Simulation summary

DFT-PBEsol gives Ni₂Co₂Ru₃ (Cm, no. 8) (remark: without LO-TO splitting) a highest zone-center phonon frequency of 271 cm-1. PET-OMat-S (machine-learned potential) predicts that Hf2ZrNi (Pnma) (remark: without LO-TO splitting) has a highest zone-center phonon frequency of 206 cm-1. SevenNet-l3i5 (machine-learned potential) predicts that WAgCu (I4mm) (remark: without LO-TO splitting) has a highest zone-center phonon frequency of 239 cm-1. DFT-PBEsol gives AlSr₂O₄ (I4/mmm, no. 139) (remark: without LO-TO splitting) a highest zone-center phonon frequency of 646 cm-1. PET-OMat-S (machine-learned potential) predicts that CaLa2Ag6 (P6/mmm) (remark: without LO-TO splitting) has a highest zone-center phonon frequency of 156 cm-1. DFT-PBEsol gives Hf2TaNbO8 (Cmm2) (remark: without LO-TO splitting) a highest zone-center phonon frequency of 675 cm-1. PET-OMat-S (machine-learned potential) predicts that AgRu₂Y₄ (R-3m, no. 166) (remark: without LO-TO splitting) has a highest zone-center phonon frequency of 175 cm-1. PET-OMat-S+D3(BJ) (machine-learned potential) predicts that Ca2MgSe3 (Immm) (remark: without LO-TO splitting) has a highest zone-center phonon frequency of 237 cm-1. DFT-PBEsol gives AuSrSbTe₃ (P2₁/m, no. 11) (remark: without LO-TO splitting) a highest zone-center phonon frequency of 151 cm-1. DFT-PBEsol predicts that Cu₂Pd₃ (P4/mmm, no. 123) (remark: without LO-TO splitting) has a highest zone-center phonon frequency of 244 cm-1. SevenNet-l3i5 (machine-learned potential) gives NbTa₂Sc₃C₆ (C2/m, no. 12) (remark: without LO-TO splitting) a highest zone-center phonon frequency of 679 cm-1. EAM (force field) gives Zr4PdAg (P4/mmm) (remark: without LO-TO splitting) a highest zone-center phonon frequency of 192 cm-1. DFT-PBEsol gives Mg3Zr4 (I4/mmm) (remark: without LO-TO splitting) a highest zone-center phonon frequency of 232 cm-1. DFT-PBEsol predicts that Sn₂In₂Cu (C2/c, no. 15) (remark: without LO-TO splitting) has a highest zone-center phonon frequency of 174 cm-1. PET-OMat-S (machine-learned potential) predicts that Al₂MgGeN₄ (I-42m, no. 121) (remark: without LO-TO splitting) has a highest zone-center phonon frequency of 697 cm-1. MACE-MPA-0 (machine-learned potential) predicts that In5P4Sb (Imm2) (remark: without LO-TO splitting) has a highest zone-center phonon frequency of 318 cm-1.